| compound | symmetry | system | functional | remark | result | experiment |
|---|---|---|---|---|---|---|
| NbRu2Al3 | P4/mmm | - | r²SCAN | - | density 7.227 g/cm³; mean distance to the nearest neighbour 2.593 Å; lattice constant a 2.983 Å; lattice constant c 9.711 Å; mean distance from the Ru site to its 8 nearest neighbours 2.555 Å | - |
| permingeatite (Cu3SbSe4) | - | - | r²SCAN | - | lattice constant a 5.665 Å; lattice constant c 11.29 Å; density 5.758 g/cm³; mean distance to the nearest neighbour 2.426 Å; shortest distance from Sb to its first shell of neighbours 2.610 Å; longest distance from Sb to its first shell of neighbours 2.610 Å | a = 5.654, c = 11.256 Å (tetragonal), density 6 g/cm³ (298 K, pycnometric) |
| trigonal N4 Sc2 Ti3 | P-3m1 | fixed Sc2Zr3N4 cell | GGA-PBEsol | - | computed band gap 0.0 eV | - |
| monoclinic Mn1 Ni6 Pd2 | C2/m | - | GGA-PBEsol | - | volume 12 Å³ per atom | - |
| orthorhombic Ga1 Pt1 V1 | Cmcm | uniaxial strain ∥ [010]: -3% | GGA-PBEsol | doubtful | energy relative to the unstrained cell 9.608 meV/atom | - |
| monoclinic ordered Sn0.5Ge0.5Se | Pm | uniaxial strain ∥ [010]: -1.5% | HSE06@PBE | - | computed smallest direct gap 1.327 eV | - |
| tetragonal Ba1 La1 Mn2 S5 | P4/mmm | - | vdW-DF-cx | doubtful: it includes the strain energy of another functional's geometry | formation energy -1.6 eV per atom | - |
| Co2Fe2PtNi3 | I4mm | - | r²SCAN | - | formation energy -0.1 eV per atom | - |
| rhombohedral silver gallium sulfide | R-3m | - | r²SCAN | - | elastic constant C33 264.1 GPa; elastic constant C44 2.22 GPa; Poisson's ratio (Hill average) 0.392 | AgGaS2 (I-42d): Poisson's ratio 0.37 |
| trigonal As2 Cd1 La1 Li1 | P3m1 | - | SCAN | - | mean electron effective mass 0.52 electron masses | - |
| orthorhombic strontium trisulfide | Aea2 | (001) plane strained biaxially by -1.2% | r²SCAN | - | hole mass (harmonic mean over directions) 0.756 m_e; energy relative to the unstrained cell 1.396 meV/atom; mean in-plane stress, positive in tension -0.670 GPa | - |
| rhombohedral Fe9 Hf2 Sc1 | R-3m | under biaxial strain of +4.5% in the (0001) plane, other dimensions fixed | PET-OMat-S (machine-learned potential) | - | energy relative to the unstrained cell 53.84 meV/atom; mean in-plane stress, positive in tension 14.93 GPa | - |